Relaxed structures from a DFT study of these cases:
- an O vacancy with added H near the interface of amorphous Al2O3 on amorphous SiO2
- an O vacancy near the interface of amorphous Al2O3 on amorphous SiO2

They can include metastable forms and reference structures, such as a clean host or a free molecule. Learned potentials proposed many of the starting structures, and made any amorphous part.

A periodic cell (Al52O148Si35), relaxed in r2SCAN:
235
Lattice="11 0 0 0 11 0 0 0 24.3453" pbc="T T T"
Al 2.442 8.177 0.136
Al 5.366 0.889 0.178
Al 2.542 2.845 0.214
O 2.9 6.212 0.233
O 1.122 1.843 0.433
Si 8.919 5.037 0.447
Si 7.181 7.356 0.399
O 4.237 8.567 0.424
O 4.103 2.073 0.6
Al 6.004 4.777 0.614
O 2.389 10.104 0.717
Al 0.934 0.092 0.801
Al 10.563 2.703 0.832
O 9.446 1.449 1.111
O 7.637 4.246 1.124
O 6.094 6.472 1.288
Al 9.915 7.612 1.322
O 8.16 8.166 1.453
O 9.638 5.876 1.675
Al 3.854 9.857 1.683
O 5.154 0.028 1.759
O 2.678 3.707 1.835
O 1.941 7.772 1.793
Al 2.463 6.078 2.024
O 5.443 4.041 2.102
Al 4.19 2.88 2.257
O 0.049 3.472 2.336
Al 8.469 1.133 2.467
O 0.656 10.702 2.548
O 10.641 8.338 2.676
O 7.493 10.697 2.811
Al 1.356 9.033 2.927
Al 7.11 3.958 3.003
O 7.045 2.116 3.095
Al 10.368 4.984 3.062
Al 5.524 6.561 3.089
Al 7.525 8.961 3.064
O 1.266 5.425 3.198
Al 5.904 0.675 3.3
Al 1.528 3.553 3.324
O 3.76 6.239 3.278
O 5.985 8.207 3.307
O 3.181 9.582 3.278
O 8.838 4.019 3.481
O 4.417 1.818 3.636
O 9.617 1.344 3.809
Al 0.27 0.756 3.898
O 1.64 1.828 3.904
O 6.441 5.367 4.059
O 10.005 6.195 4.28
O 8.635 8.585 4.344
Al 10.314 7.928 4.439
O 2.839 3.832 4.521
O 1.033 8.599 4.636
O 5.507 10.637 4.71
Al 9.254 2.817 4.811
Al 2.972 5.571 4.834
Al 3.138 1.983 4.945
Al 3.91 9.854 4.878
O 10.874 3.492 5.15
Al 9.005 5.467 5.501
O 0.057 0.05 5.554
O 2.892 0.176 5.572
O 8.144 3.964 5.798
O 4.42 5.404 5.868
O 3.577 8.421 5.905
O 7.8 6.653 5.955
Al 6.246 5.725 6.102
O 1.868 6.38 6.117
Al 1.802 8.138 6.122
Al 8.329 8.374 6.165
O 8.035 10.157 6.215
Al 9.445 0.176 6.341
O 8.898 1.796 6.273
O 10.089 7.986 6.315
Al 6.372 10.839 6.283
Al 1.491 10.976 6.621
O 6.298 1.494 6.677
O 3.5 2.509 6.654
Al 0.033 3.93 6.828
Al 4.402 3.984 6.923
O 10.147 5.415 6.86
Al 7.436 2.768 6.953
O 5.643 9.513 7.135
O 6.117 4.149 7.163
O 1.638 4.166 7.499
O 5.962 6.903 7.481
Al 4.502 7.937 7.461
O 1.519 9.389 7.468
O 1.295 1.357 7.708
Al 9.8 6.892 7.852
Al 1.83 5.886 7.962
O 9.852 10.995 8.068
Al 2.502 2.738 8.209
O 10.246 3.108 8.245
O 8.491 8.252 8.213
O 3.449 6.574 8.263
Al 10.75 1.449 8.62
O 0.413 6.832 8.623
O 4.083 3.854 8.727
O 3.877 9.082 8.722
O 7.618 3.146 8.774
O 8.537 5.796 8.757
Al 5.556 9.851 8.882
Al 7.051 6.877 9.044
Al 8.716 9.864 9.008
O 7.181 10.701 9.068
Al 5.967 3.82 9.214
Al 9.057 4.136 9.18
Al 2.248 9.365 9.164
O 4.922 0.401 9.564
O 5.779 5.494 9.736
O 6.075 8.327 9.73
O 1.983 5.382 9.846
Al 3.915 5.613 9.774
O 1.882 2.665 9.88
O 2.275 10.849 10.098
Al 6.596 0.925 10.299
O 10.857 1.073 10.326
Al 0.702 6.685 10.441
O 1.893 8.096 10.456
O 9.372 9.965 10.622
O 5.894 2.686 10.724
O 9.973 4.261 10.705
O 8.24 1.32 10.903
Al 1.596 1.279 10.958
O 7.586 6.976 11.021
O 10.218 7.388 10.978
Al 4.018 10.921 11.004
Al 1.636 4.032 11.092
Si 9.546 0.451 11.189
O 4.159 6.856 11.176
Al 5.897 7.592 11.333
O 3.32 4.089 11.615
Si 3.061 8.009 11.646
O 3.884 9.341 11.697
O 5.816 0.108 11.756
O 7.673 4.09 11.834
Si 8.944 7.215 11.925
O 3.1 1.011 12.085
O 1.026 5.535 12.069
O 0.979 2.534 12.229
Si 6.411 3.212 12.233
Si 9.217 4.404 12.157
O 10.132 0.704 12.692
O 9.231 5.866 12.803
O 6.022 8.159 12.947
O 5.386 4.185 13.041
O 2.283 7.611 12.998
O 8.641 8.366 13.039
O 6.743 1.971 13.232
Si 3.77 4.079 13.16
Si 6.179 0.443 13.306
Si 10.751 2.107 13.263
O 9.746 3.352 13.254
Si 1.685 6.164 13.448
Si 3.364 1.148 13.711
Si 7.249 8.714 13.814
O 2.948 5.254 13.93
O 3.4 2.732 14.004
O 7.17 10.357 13.953
O 4.765 0.457 14.101
O 2.208 0.34 14.479
O 0.59 6.354 14.601
O 0.14 1.817 14.798
O 7.213 8.042 15.284
Si 1.066 0.728 15.564
Si 0.009 6.549 16.098
O 0.286 10.427 16.078
O 10.422 8.04 16.345
O 9.835 5.48 16.434
O 1.77 1.391 16.826
Si 6.945 7.968 16.869
O 1.225 6.316 17.126
O 5.479 7.368 17.221
Si 10.762 9.377 17.197
O 7.114 9.517 17.403
O 7.872 6.816 17.534
O 8.223 1.258 17.626
O 1.75 3.802 17.652
Si 8.893 5.589 17.762
O 8.245 4.085 17.995
O 3.295 8.387 17.953
O 9.521 10.018 17.996
Si 1.887 2.285 18.14
Si 8.053 10.664 18.112
Si 1.917 5.314 18.172
O 3.48 5.743 18.176
Si 4.295 7.152 18.275
O 0.791 8.991 18.374
Si 8.066 2.581 18.623
O 3.335 2.031 18.824
O 9.794 6.127 19.005
Si 2.257 9.023 19.009
O 0.786 1.819 19.254
O 6.585 2.338 19.276
O 2.622 10.553 19.277
O 1.183 5.354 19.628
O 7.416 10.842 19.605
O 4.755 7.21 19.847
Si 3.38 0.82 19.903
O 9.114 2.444 19.872
O 4.891 0.412 20.149
Si 6.393 0.98 20.17
Si 10.739 5.763 20.275
O 2.407 8.144 20.372
Si 0.86 1.412 20.841
O 9.83 4.681 21.055
Si 3.708 7.456 21.076
O 2.46 1.275 21.188
O 0.077 0.069 21.255
Si 9.616 3.124 21.268
O 0.06 6.802 21.436
O 6.614 1.306 21.709
O 0.082 2.552 21.684
O 3.359 6.115 21.915
O 4.433 8.462 22.111
O 10.008 8.952 22.125
O 8.531 2.845 22.437
Si 10.19 10.5 22.511
O 8.762 0.241 22.662
Si 0.071 7.844 22.662
Si 7.745 1.478 22.839
O 1.599 8.264 22.995
O 2.55 3.957 23.275
Si 3.457 5.279 23.299
Si 5.1 9.051 23.427
O 5.078 10.628 23.402
O 5.002 4.876 23.602
O 6.557 8.368 23.688
O 10.911 10.51 23.933
O 8.045 6.19 23.977
O 10.514 7.357 24.102
O 6.914 1.593 24.224
O 10.018 4.066 24.212

A periodic cell (Al52O148Si35), relaxed in r2SCAN:
235
Lattice="11 0 0 0 11 0 0 0 24.3453" pbc="T T T"
Al 2.559 2.782 0.115
Al 5.443 0.867 0.174
Si 9.163 5.468 0.219
Al 2.324 8.75 0.165
O 4.157 8.96 0.241
O 1.018 1.972 0.343
Al 6.283 4.871 0.265
O 3.147 6.047 0.303
O 4.144 2.018 0.494
O 8.075 8.448 0.651
Al 10.561 2.917 0.822
Al 0.419 0.344 0.9
O 6.094 6.599 0.949
O 1.902 10.285 0.905
O 7.89 4.403 0.953
O 9.694 1.427 1.231
Al 9.578 7.935 1.375
O 5.579 4.093 1.747
O 9.443 6.154 1.743
O 5.312 0.065 1.781
O 2.713 3.566 1.759
O 2.489 8.065 1.811
Al 2.558 6.327 1.912
Al 4.456 9.507 1.998
Al 4.322 2.946 2.064
O 0.088 8.439 2.12
O 10.965 3.602 2.41
Al 8.543 1.194 2.527
Al 7.249 4.11 2.64
Al 5.519 6.698 2.646
Al 1.58 9.497 2.596
O 0.465 10.978 2.735
O 1.244 5.601 2.845
O 5.761 8.473 2.759
O 7.136 2.274 2.902
Al 10.346 5.219 2.957
Al 1.612 3.778 3.127
O 7.557 10.841 3.111
O 3.856 6.363 3.208
O 8.896 8.436 3.151
Al 5.945 0.872 3.323
O 3.27 9.902 3.292
Al 7.331 9.122 3.515
O 4.476 2.054 3.61
O 8.797 4.374 3.6
O 6.507 5.591 3.569
Al 10.519 8.126 3.774
O 9.538 1.65 3.937
Al 0.205 1.091 4.03
O 1.537 2.203 4.112
O 10.323 6.477 4.33
O 2.85 4.137 4.399
O 0.973 8.81 4.551
O 5.516 10.746 4.673
Al 3.257 5.76 4.801
Al 8.853 3.031 4.859
Al 3.896 10.163 4.911
Al 3.169 2.36 4.958
O 7.103 8.794 5.213
Al 6.513 5.263 5.315
O 7.218 3.648 5.448
O 10.233 4.001 5.527
Al 9.413 5.661 5.543
O 2.916 0.464 5.623
O 0.04 0.348 5.657
O 4.766 5.506 5.749
O 7.83 6.329 5.874
O 3.683 8.61 5.867
Al 1.913 8.318 5.952
O 2.038 6.554 6.088
Al 6.632 10.485 6.152
O 8.754 2.062 6.41
Al 9.496 0.514 6.547
Al 1.505 0.164 6.628
O 3.463 3.013 6.643
Al 7.362 7.91 6.745
O 8.353 10.255 6.743
O 6.262 1.075 6.772
Al 7.068 2.568 6.978
Al 10.753 4.123 7.175
Al 4.359 4.509 7.232
O 10.057 5.752 7.205
O 5.901 9.241 7.263
Al 4.584 7.803 7.434
O 1.559 9.507 7.387
O 5.938 3.891 7.558
O 1.427 4.292 7.597
O 6.158 6.882 7.702
O 1.413 1.49 7.764
Al 1.815 5.983 7.946
O 3.63 6.144 8.083
O 8.659 8.14 8.143
O 10.063 0.268 8.205
Al 2.472 2.902 8.195
O 10.147 3.142 8.5
Al 9.661 6.758 8.654
O 0.498 7.018 8.711
O 3.864 8.874 8.676
Al 8.827 9.95 8.706
Al 0.004 1.615 8.874
O 7.478 2.799 8.984
O 3.897 3.741 9.001
Al 5.661 9.723 8.956
Al 2.277 9.396 9.111
O 8.361 5.538 9.158
O 7.258 10.536 9.215
Al 5.81 3.552 9.317
Al 6.77 6.519 9.412
Al 8.83 3.825 9.533
O 5.003 0.261 9.601
O 1.633 2.678 9.892
O 1.909 5.427 9.917
O 6.019 8.215 9.892
O 5.623 5.22 9.963
O 2.396 10.834 10.125
Al 3.784 5.261 10.151
Al 6.718 0.836 10.317
O 9.504 9.853 10.439
O 10.979 0.954 10.498
Al 0.734 6.745 10.513
O 1.859 8.185 10.563
O 9.963 7.101 10.726
O 5.816 2.516 10.868
O 10.101 4.077 10.898
O 8.337 1.185 11.015
Al 1.681 1.256 11.041
Al 1.343 4.018 11.145
Al 4.12 10.865 11.055
Si 9.634 0.258 11.203
O 7.342 6.817 11.25
O 4.067 6.772 11.31
Al 5.716 7.755 11.549
O 3.166 4.093 11.618
Si 3.03 7.993 11.715
O 4.041 9.216 11.694
O 5.893 0.04 11.828
O 7.733 3.93 11.781
Si 8.799 7.067 11.934
O 3.181 0.968 12.118
O 0.97 5.642 12.133
O 0.981 2.484 12.343
Si 6.404 3.138 12.276
Si 9.244 4.264 12.295
O 10.167 0.533 12.759
O 9.216 5.769 12.839
O 5.35 4.169 12.976
O 8.636 8.279 13.015
O 2.259 7.666 13.095
Si 3.733 4.057 13.154
O 6.005 8.185 13.177
O 6.762 1.96 13.332
Si 10.74 1.957 13.334
Si 6.247 0.407 13.373
O 9.706 3.2 13.393
Si 1.68 6.196 13.524
Si 3.417 1.109 13.755
O 2.943 5.249 13.926
Si 7.318 8.699 13.928
O 3.421 2.706 14.002
O 7.271 10.349 14.027
O 4.817 0.423 14.154
O 2.24 0.282 14.461
O 0.599 6.323 14.684
O 0.166 1.73 14.864
O 7.352 8.047 15.405
Si 1.12 0.644 15.588
O 0.295 10.364 16.067
Si 0.014 6.486 16.19
O 10.451 7.986 16.414
O 9.791 5.461 16.463
O 1.905 1.284 16.813
Si 6.949 7.945 16.976
O 1.213 6.165 17.205
Si 10.732 9.365 17.212
O 5.476 7.308 17.253
O 7.04 9.495 17.522
O 8.208 1.236 17.638
O 1.733 3.65 17.744
O 7.878 6.806 17.66
Si 8.886 5.554 17.821
O 3.165 8.172 17.844
O 8.228 4.058 18.008
O 9.463 9.992 17.964
Si 1.905 2.117 18.183
Si 1.935 5.169 18.247
O 3.505 5.601 18.224
Si 8.014 10.662 18.169
Si 4.259 7.056 18.281
O 0.758 9.077 18.401
Si 8.042 2.561 18.636
O 3.321 1.917 18.936
Si 2.244 8.913 18.942
O 9.834 6.028 19.048
O 0.774 1.487 19.18
O 6.534 2.338 19.216
O 2.88 10.357 19.172
O 1.208 5.222 19.7
O 7.422 10.896 19.673
O 9.071 2.413 19.902
O 4.67 7.266 19.853
Si 3.412 0.65 19.951
Si 6.398 1.055 20.224
O 4.934 0.415 20.311
Si 10.766 5.652 20.326
O 2.244 8.012 20.288
Si 0.803 1.158 20.797
O 9.856 4.585 21.12
Si 3.585 7.504 21.067
O 2.375 0.917 21.187
Si 9.705 3.013 21.287
O 10.876 10.925 21.253
O 0.207 2.458 21.528
O 0.07 6.728 21.452
O 6.68 1.612 21.686
O 3.372 6.213 21.984
O 4.021 8.791 21.962
O 9.85 8.777 22.243
Si 9.987 10.355 22.52
O 8.515 0.025 22.558
O 8.83 2.633 22.59
Si 10.893 7.644 22.753
Si 7.769 1.424 22.855
O 6.237 8.201 23.132
O 2.664 3.918 23.191
Si 4.985 9.222 23.166
O 5.295 10.764 23.206
O 5.149 4.824 23.343
Si 3.581 5.24 23.291
O 1.329 8.163 23.26
O 7.848 6.098 23.652
O 10.656 10.52 23.945
O 10.162 6.939 24.052
O 10.205 4.31 24.201
Si 7.1 7.45 24.245
O 7.024 1.565 24.275
